DFT results

At the SevenNet-l3i5 (machine-learned potential) level, a neutral indium vacancy (VIn) in tetragonal ScTi2InC (P4/mmm) (30-atom cell, from the pure elements) shows a ΔEf of 2.19 eV. According to HSE06, a neutral calcium vacancy (VCa) (site 1 of 2) in monoclinic Ca2HfZrSb4 (P2/m) (32-atom cell, from the pure elements) (remark: doubtful: it includes the strain energy of another functional's geometry) has a ΔEf of 3.42 eV. According to r2SCAN, a neutral tellurium vacancy (VTe) in monoclinic Pb3Se2Te (P2/m) (24-atom cell, from the pure elements) has a ΔEf of 2.14 eV. At the mBEEF level, a neutral tantalum-on-titanium antisite defect (TaTi) (site 1 of 2) in tetragonal Ti5TaSb2 (P-4m2) (32-atom cell, from the pure elements) (remark: doubtful: it includes the strain energy of another functional's geometry) shows a ΔEf of 0.45 eV. According to PET-OMat-S (machine-learned potential), a neutral In-on-B antisite in InAl2BP4 (Pm) (32-atom cell, from the pure elements) has a ΔEf of -1.39 eV. At the r2SCAN-L level, a neutral hafnium-on-scandium antisite defect (HfSc) in cubic ScHfMo4 (F-43m) (24-atom cell, from the pure elements) (remark: doubtful: it includes the strain energy of another functional's geometry) shows a ΔEf of -0.53 eV. At the PET-OMAD-S (machine-learned potential) level, a neutral phosphorus vacancy (VP) (next to 3 Hf and 6 Os) in trigonal HfOsP (P31m) (27-atom cell, from the pure elements) shows a ΔEf of 1.41 eV. According to r2SCAN+SOC, a neutral copper-on-rhodium antisite defect (CuRh) (next to 4 Al and 4 Cu) in tetragonal Rh5CuAl4 (P4/mmm) (40-atom cell, from the pure elements) (remark: doubtful: it includes the strain energy of another functional's geometry) has a ΔEf of 0.59 eV. According to PBEsol, a neutral silicon-on-tin antisite defect (SiSn) in monoclinic Sn2GeSiO8 (P2/m) (48-atom cell, from the pure elements) has a ΔEf of -2.67 eV. At the r2SCAN level, a neutral ruthenium-on-zirconium antisite defect (RuZr) (site 3 of 3) in orthorhombic Zr5Ru6Al (Immm) (24-atom cell, from the pure elements) shows a ΔEf of 3.01 eV. According to SCAN+rVV10, a neutral lead vacancy (VPb) (site 2 of 2) in orthorhombic Pb3SnTe4 (Cmmm) (32-atom cell, from the pure elements) (remark: doubtful: it includes the strain energy of another functional's geometry) has a ΔEf of 1.67 eV. At the r2SCAN level, a neutral nickel vacancy (VNi) in tetragonal NiCo2Te4 (I41/amd) (28-atom cell, from the pure elements) shows a ΔEf of 0.42 eV. According to r2SCAN, a neutral scandium vacancy (VSc) (next to 2 Sb and 4 Te) in tetragonal Sc5SbTe4 (I4/m) (30-atom cell, from the pure elements) has a ΔEf of 0.54 eV. According to optB88-vdW, a neutral copper vacancy (VCu) (next to 8 Pt and 4 Ru) in tetragonal RuPt4Cu2Al (P4/mmm) (32-atom cell, from the pure elements) (remark: doubtful: it includes the strain energy of another functional's geometry) has a ΔEf of 1.22 eV. At the PBEsol level, a neutral hafnium-on-zirconium antisite defect (HfZr) in hexagonal HfZrAsP (P-6m2) (32-atom cell, from the pure elements) shows a ΔEf of 0.29 eV. According to MACE-MPA-0 (machine-learned potential), a neutral molybdenum-on-iridium antisite defect (MoIr) (site 2 of 3) in orthorhombic Mo2CrIr5 (Amm2) (32-atom cell, from the pure elements) has a ΔEf of 0.50 eV. At the r2SCAN+SOC level, a neutral magnesium vacancy (VMg) in tetragonal MgPd2Cu (P4/mmm) (32-atom cell, from the pure elements) (remark: doubtful: it includes the strain energy of another functional's geometry) shows a ΔEf of 2.42 eV. At the HSE06 level, a neutral gallium vacancy (VGa) (site 4 of 6) in monoclinic Ga6N3P2As (Pm) (24-atom cell, from the pure elements) (remark: doubtful: it includes the strain energy of another functional's geometry) shows a ΔEf of 3.57 eV. According to LDA, a neutral yttrium-on-scandium antisite defect (YSc) (site 2 of 2) in cubic YSc7N8 (Fm-3m) (32-atom cell, from the pure elements) has a ΔEf of 1.33 eV. According to PBEsol, a neutral tantalum vacancy (VTa) (8-fold site) in tetragonal Ta8Cr (I4/mmm) (27-atom cell, Ta-rich) has a ΔEf of 2.98 eV. At the PBEsol level, a neutral N vacancy (site 4 of 5) in Hf3TiN4 (C2/m) (48-atom cell, from the pure elements) shows a ΔEf of 3.25 eV. At the rVV10 level, the neutral hydrogen interstitial (H_i) in cubic RuSn (Pm-3m) (32-atom cell, Sn-rich) (remark: doubtful: it includes the strain energy of another functional's geometry) shows a ΔEf of 1.41 eV. According to r2SCAN, a neutral Ta vacancy (next to 12 Al) in Ta2CuAl5 (P4/mmm) (32-atom cell, from the pure elements) has a ΔEf of 1.14 eV. At the r2SCAN level, a neutral zirconium vacancy (VZr) in cubic Hf3ZrC4 (Pm-3m) (32-atom cell, from the pure elements) (remark: doubtful: the cell's symmetry or starting geometry may have kept it from a lower structure) shows a ΔEf of 9.36 eV. At the PBEsol level, a neutral barium vacancy (VBa) in hexagonal BaPtZn (P63/mmc) (24-atom cell, from the pure elements) shows a ΔEf of 3.11 eV. At the TM level, the neutral lithium interstitial (Li_i) in α-OsP4 (30-atom cell, P-rich) (remark: doubtful: it includes the strain energy of another functional's geometry) shows a ΔEf of 0.97 eV. According to r2SCAN, a neutral H interstitial in LuScCu2O2Se2 (P4mm) (32-atom cell, from the pure elements) (remark: doubtful: it includes the strain energy of another functional's geometry) has a ΔEf of 1.63 eV. According to r2SCAN, a neutral native indium interstitial (In_i) in monoclinic InGa3Al2P6 (C2) (36-atom cell, from the pure elements) has a ΔEf of 4.42 eV. At the PET-OMAD-S (machine-learned potential) level, a neutral calcium vacancy (VCa) in tetragonal CaMgP (I4/mmm) (30-atom cell, from the pure elements) shows a ΔEf of 2.49 eV. At the LDA level, a neutral germanium vacancy (VGe) in tetragonal CaRhGeSi2 (I4mm) (25-atom cell, from the pure elements) (remark: doubtful: it includes the strain energy of another functional's geometry) shows a ΔEf of 2.15 eV. At the r2SCAN+rVV10 level, a neutral native nitrogen interstitial (N_i) in trigonal W3CrCN3 (P3m1) (32-atom cell, from the pure elements) shows a ΔEf of 3.20 eV. At the PBEsol level, a neutral gold vacancy (VAu) (site 2 of 4) in trigonal Au7CuSn8 (P-3m1) (48-atom cell, from the pure elements) shows a ΔEf of 0.88 eV.